gas-phase ligand exchange Pt(MeCp)(CH3)3 + GeH4 → PtH(MeCp)(CH3)2 + GeH3CH3
functional: ωB97X-D3(BJ)
d(Pt–H) of the new bond in the first product: 1.54 angstrom
Mayer bond order (MBO) of the newly formed Pt–H bond in the first product: 0.87
Hirshfeld charge of Pt in the first product: 0.41 e
length of the newly formed Ge–C bond in the second product: 1.95 angstrom
Ge–C Mayer bond order in the second product (new bond): 1.06
Hirshfeld atomic charge of Ge in the second reaction product: 0.28 e

gas-phase ligand exchange PtH(CH3)2Cp + AlH3 → PtH2(CH3)Cp + AlH2(CH3)
functional: ωB97X-D3(BJ)
d(Pt–H) of the new bond in the first product: 1.54 angstrom
Mayer bond order (MBO) of the newly formed Pt–H bond in the first product: 0.88
Hirshfeld charge of Pt in the first product: 0.34 e
length of the newly formed Al–C bond in the second product: 1.95 angstrom
Al–C Mayer bond order in the second product (new bond): 1.07
Hirshfeld atomic charge of Al in the second reaction product: 0.52 e